HSE06-D3(BJ)//r2SCAN+rVV10 run on (101) surface of α-cristobalite SiO₂ with a single-silanol density of 4.9 nm⁻², etch step (*O)3ZrF + H2O(g) → (*O)2ZrF(OH)···*OH (H2O adding across the Zr-O back bond; Zr in place of the reacting Si atom), 1.63 nm² cell (remark: r2SCAN+rVV10 missed its lab check on barriers) finished: activation barrier (from the adsorbed state) = 0.84 eV, transition-state energy (relative to the separated reactants) = -0.13 eV, reverse barrier = 0.13 eV
RPBE//rev-vdW-DF2 run on the reaction Al(CH2CHCH2)(N(CH3)2)2* → Al(N(CH3)2)2* + CH2CHCH2* on Al/Co-terminated CoAl(110) (remark: this method puts whole depositions too far uphill; the program warned about an electronic state) finished: reaction energy (each species adsorbed separately) = -0.36 eV